{"compound": "K₂SbBr₅", "space_group": "C2", "method": "DFT (r2SCAN)", "E_f [eV atom⁻¹]": -1.43}
{"compound": "YSc₂Al₆", "space_group": "P6/mmm", "system": "(101̄0) slab, 6.7 Å film", "method": "HSE12s", "calculated bandgap [eV]": 0.00}
{"compound": "LaY3Ag2", "space_group": "P4/mmm", "system": "Ca substituting for Y (8-fold site), 1 in 12", "method": "optPBE-vdW", "density of electronic states g(E) within roughly 0.4 eV on either side of the Fermi level [states/eV per atom]": 1.114}
{"compound": "MgNi₆Ga₈", "space_group": "R3̄", "method": "hybrid DFT (HSE06)", "remark": "doubtful: it includes the strain energy of another functional's geometry", "E_f [eV atom⁻¹]": -0.45}
{"compound": "arsenopyrite-type RhP₂", "system": "(100) slab, 5.3 Å film", "method": "rev-vdW-DF2", "remark": "doubtful: it includes the strain energy of another functional's geometry", "surface energy per unit area [J/m2]": 1.42}
{"compound": "InGa₃Se₄", "space_group": "P6₃mc", "method": "r2SCAN+D4", "calculated largest spacing between adjacent energy levels near the Fermi level [eV]": 1.177, "calculated gap between the highest occupied and lowest unoccupied levels [eV]": 1.177}
{"compound": "Ta₂Cr", "space_group": "I4/mmm", "system": "(001) slab, 19.3 Å film", "method": "r2SCAN+rVV10", "surface energy per unit area [J/m2]": 2.96}
{"compound": "LaRhAgGa2", "space_group": "Cmme", "system": "Au substituting for Ag, 1 in 6", "method": "hybrid DFT (HSE06)", "remark": "doubtful: it includes the strain energy of another functional's geometry", "ΔE_sub [eV]": -0.94}
{"compound": "CeNiSb₂", "space_group": "P4/nmm", "system": "neutral Ni vacancy, 32-atom cell", "method": "DFT (r2SCAN)", "mean radial displacement of the defect's first coordination shell (positive outward) [Å]": -0.053, "maximum change in position of a host atom [Å]": 0.056}
{"compound": "HgZnTe2", "space_group": "P3m1", "method": "DFT (PBEsol)", "K0 [GPa]": 45}
{"compound": "Zr₃TiO₈", "space_group": "Fmm2", "system": "Bi substitutional on Zr (4-fold site), 1 in 6", "method": "SevenNet-l3i5 (machine-learned potential)", "ΔE_sub [eV]": 7.34}
{"compound": "CoI2O6", "space_group": "P21", "method": "PBEsol+DMFT", "largest lasting magnetic moment of any d shell in the paramagnetic regime [μB]": 2.859, "maximum instantaneous local moment of a d shell [μB]": 2.887}
{"compound": "VCoPt₁₄", "space_group": "P4/mmm", "system": "neutral interstitial B atom, 32-atom cell", "method": "DFT (r2SCAN)", "maximum change in position of a host atom [Å]": 0.107}
{"compound": "Na₂LiScCl₆", "space_group": "R3", "system": "neutral Na vacancy (site 2 of 2), 40-atom cell", "method": "DFT (r2SCAN)", "mean radial displacement of the defect's first coordination shell (positive outward) [Å]": 0.038, "maximum change in position of a host atom [Å]": 0.101}
{"compound": "HfTi₂Zn₃", "space_group": "P4/mmm", "system": "(110) slab, 8.9 Å film", "method": "DFT (PBEsol)", "surface energy per unit area [J/m2]": 2.08}
{"compound": "Zr₃Sb₄", "space_group": "I4/mmm", "system": "Nb substitutional on Zr (14-fold site), 1 in 15", "method": "PET-OMat-S (machine-learned potential)", "ΔE_sub [eV]": 1.33}